Computed values

[r2SCAN+rVV10] In4SbAs3 (P-43m): calculated energy band gap = 0.00 eV
[r²SCAN] potassium magnesium bromide (KMgBr3) (R3m): ρ = 3.00 g cm⁻³
[PBE] Lu-Au compound LuAu (Cmcm): magnetic moment per atom = 0.00 μB per atom
[r²SCAN] dysprosium silver germanide (DyAgGe) (P-62m): heat of formation = -0.73 eV per atom
[r²SCAN] Rb2CoF6 (I4/mmm): magnetic moment per atom = 0.11 μB per atom
[r2SCAN+rVV10] cesium barium niobium selenide (CsBaNb2Se6) (P-6m2): volume per atom = 27.6 Å³/atom
[PBE] erbium molybdenum boride (Er3Mo2B10) (P2/m): volume per atom = 10.8 Å³/atom
[PBE+U linear response] actinium nickel manganese oxide (Ac2NiMnO6) (R-3), transition: Curie: linear-response Curie–Weiss temperature ΘCW = 474 K, magnon band width W_mag (linear-response method) = 284 meV, magnon stiffness (linear response) = 237 meV Å²
[r2SCAN+U] silver nickel fluoride (Ag3Ni2F7) (P-1): heat of formation = -1.68 eV per atom
[r²SCAN] NaMoS2 (P-1): ρ = 4.39 g cm⁻³, cohesive energy Ec = 4.22 eV per atom
[r2SCAN+rVV10] tritin tetroxide (Sn3O4) (P21/c): magnetic moment per atom = 0.00 μB per atom
[r²SCAN] Ca6Ir2Ge (I4/mcm): heat of formation = -0.41 eV per atom
[r²SCAN] IrTa3S6 (P63/mcm), no spin: ρ = 8.93 g cm⁻³, cohesive energy Ec = 5.94 eV per atom, N(EF) = 0.293 per eV per atom
[r2SCAN+rVV10] potassium beryllium phosphide (KBeP) (P4/nmm): shear elastic modulus = 24.9 GPa, modulus of elasticity = 59.7 GPa
[r²SCAN] palladium aluminum silicide (Pd2AlSi2) (I4/mmm): calculated energy band gap = 0.00 eV
[r²SCAN] lithium lanthanum manganese telluride (LiLaMnTe3) (P6322): calculated minimum vertical gap between the valence and conduction bands = 1.82 eV
[r²SCAN] Mo2Ti2C3P (P63/mmc): volume per atom = 11.2 Å³/atom
[r²SCAN] calcium bismuth arsenide (Ca6Bi2As) (P-62m): magnetic moment per atom = 0.33 μB per atom
[r²SCAN] copper sulfate (CuSO4) (Cmcm): ρ = 3.99 g cm⁻³, energy relative to competing phases = 17 meV atom⁻¹, cohesive energy Ec = 4.24 eV per atom; vs observed: CuSO4 (Pnma): cohesive energy = 2385.2 kJ/mol (standard enthalpy of atomisation at 298 K); CuSO4 (chalcocyanite, Pnma): density = 3.89 g/cm³ (calculated from the cell, X-ray cell)
[r2SCAN+rVV10] NeTl2Ca3O4 (P-3m1): volume per atom = 17.3 Å³/atom
[r²SCAN] beryllium zinc arsenide (Be2ZnAs2) (P-3m1): volume per atom = 15.3 Å³/atom
[r²SCAN] manganese platinum fluoride (MnPtF6) (R-3): magnetic moment per atom = 0.00 μB per atom
[r2SCANh] Na2PdH3 (Immm): heat of formation = -0.33 eV per atom
[PBE] Pb2SbF7 (Cmcm): calculated minimum vertical gap between the valence and conduction bands = 4.34 eV
[r²SCAN] rubidium nickel hydride (Rb2NiH4) (I4/mmm): ρ = 2.80 g cm⁻³, energy relative to competing phases = 4 meV atom⁻¹, cohesive energy Ec = 2.45 eV per atom
[r²SCAN] CsCeCuSe3 (Cmcm): ρ = 5.27 g cm⁻³, cohesive energy Ec = 4.20 eV per atom
[r2SCAN+rVV10] rubidium beryllium fluoride (RbBeF3) (Pnma): heat of formation = -3.41 eV per atom
[r2SCAN+rVV10] rubidium copper manganese telluride (RbCuMnTe2) (Cmme): calculated minimum vertical gap between the valence and conduction bands = 1.67 eV
[PBE] rhodium telluride (Rh3Te4) (C2/m): volume per atom = 22.5 Å³/atom
[r²SCAN] calcium nickel silicide (CaNiSi3) (I4mm): ρ = 3.82 g cm⁻³, energy relative to competing phases = 13 meV atom⁻¹, cohesive energy Ec = 4.64 eV per atom, N(EF) = 0.27 per eV per atom
[r²SCAN] potassium neptunium fluoride (K2NpF6) (P-62m): volume per atom = 15.2 Å³/atom
[r²SCAN] Cs2NaInBr6 (Fm-3m): heat of formation = -1.64 eV per atom